DFT results

We ran HSE06 on r²SCAN geometries on an O atom (bonded to 2 Ga and 2 Zn; 2.78 Å from the defect) at interstitial H (charge -1; as a hydroxyl; nearest metals Ga at 2.4 Å, Ga at 2.4 Å, Zn at 2.6 Å, Ga at 3.2 Å and Ga at 3.3 Å) in amorphous InGaZnO$_4$ quenched at 3 K/ps (remark: such values missed their lab check; a learned potential made the glass; it may ionize in a larger cell; metals trap two of the electrons, and in HSE06 such forms are almost never as stable as charge +1) and found that its quadrupole coupling C_Q of ¹⁷O is 3.35 MHz.

We ran r2SCAN on interstitial F at the threading edge (a-type) dislocation in GaN (P63mc) (Burgers vector 1/3⟨11-20⟩, line along [0001], glide plane (1-100), core structure: 8 ring, one defect per 10.4 Å of line) (remark: this method missed its lab check in Si; the clean core has a lower form, which was corrected for; the core shifts or is rebuilt, so it depends on the defects' spacing) and found that its binding energy to the dislocation (positive if they attract, charge -1) is 3.83 eV, its binding energy to the dislocation (positive if they attract, charge +1) is 4.58 eV and its binding energy to the dislocation (positive if they attract, charge 0) is 4.50 eV.

When Li on Be's site in wurtzite BeO (P63mc) (net spin 1 μB at charge 0 and 0 μB at charge -1) is calculated with HISS + one-dimensional multiphonon theory with HSE06 coupling (remark: from an extrapolated curve; near or past the s-wave limit, so it only shows fast capture; such values missed their lab check badly, and real capture can be far faster), the direct multiphonon capture cross-section at 300 K (hole capture at charge -1) is 2.5e-12 cm².

When H at an interstitial site in amorphous In-Si-Zn oxide (In:Si:Zn = 3:1:2 at. ratio) (145-atom sample no. 3) is calculated with HSE06 (remark: a learned potential made the glass; not checked against measurements; the RPA puts such levels lower in energy), the transition level below conduction band (+1/-1, between each charge's most stable site, counting only the hydride at -1) is -0.56 eV and the transition level below conduction band (+1/-1, between each charge's most stable site) is -0.31 eV.